Simulation summary

* Bi2IrSr6 (space group P-62m): r2SCAN+rVV10 shortest Sr–Ir distance 3.18 Å, shortest Sr–Bi distance 3.41 Å
* tetragonal ZrNbAs (space group I4/mmm, no. 139): r2SCAN nearest-neighbour spacing d(Nb–Nb) 2.76 Å, shortest Zr–As distance 2.77 Å
* orthorhombic Zr$_2$TaRu (space group Imm2, no. 44): r2SCAN shortest Ta–Ru distance 2.70 Å, shortest Zr–Ru distance 2.84 Å
* La5Cu2Ag5 (space group C2/m): r2SCAN shortest Cu–Ag distance 2.61 Å, nearest-neighbour spacing d(Ag–Ag) 3.01 Å, shortest La–Cu distance 3.10 Å, shortest La–Ag distance 3.12 Å
* cubic TaNb$_6$Bi (space group Pm$\bar{3}$, no. 200): r2SCAN nearest-neighbour spacing d(Nb–Nb) 2.55 Å, shortest Ta–Nb distance 2.95 Å, shortest Nb–Bi distance 3.00 Å
* Ti2Pt2SnGe (space group Pm): r2SCAN shortest Ti–Pt distance 2.54 Å, shortest Pt–Ge distance 2.57 Å, shortest Pt–Sn distance 2.64 Å
* Ca2Ir3AlSi4 (space group P-4m2): r2SCAN shortest Ir–Si distance 2.40 Å, shortest Al–Si distance 2.51 Å, shortest Ca–Si distance 3.08 Å
* HoCs3F6 (space group C2/m): r2SCAN shortest Ho–F distance 2.16 Å, shortest Cs–F distance 2.90 Å